{"formula": "Au₆BiPd₅", "sg": "Immm", "xc": "DFT-r2SCAN", "4d orbital population per Pd atom (occupied states)": 9.4, "Pd 4d-band center vs. E_F (occupied states) [eV]": -2.27, "5d orbital population per Au atom (occupied states)": 9.7, "Au 5d-band center vs. E_F (occupied states) [eV]": -4.15, "6s orbital population per Bi atom (occupied states)": 1.8, "Bi 6s-band center vs. E_F (occupied states) [eV]": -11.17}
{"formula": "KMnF₄·H₂O", "sg": "C2/c", "xc": "r2SCAN+U", "1s orbital population per H atom (occupied states)": 0.3, "DOS-weighted average of E − E_VBM over occupied H 1s states [eV]": -7.58, "2p orbital population per F atom (occupied states)": 5.7, "DOS-weighted average of E − E_VBM over occupied F 2p states [eV]": -3.71}
{"formula": "SrInIO6", "sg": "P-31c", "xc": "DFT-r2SCAN", "5s orbital population per In atom (occupied states)": 0.5, "DOS-weighted average of E − E_VBM over occupied In 5s states [eV]": -4.79, "5p orbital population per In atom (occupied states)": 0.7, "DOS-weighted average of E − E_VBM over occupied In 5p states [eV]": -3.19, "5p orbital population per I atom (occupied states)": 1.4, "DOS-weighted average of E − E_VBM over occupied I 5p states [eV]": -5.63}
{"formula": "BaCaMnTe₃", "sg": "Cmcm", "xc": "r2SCAN+rVV10", "5p orbital population per Te atom (occupied states)": 5.2, "DOS-weighted average of E − E_VBM over occupied Te 5p states [eV]": -1.66}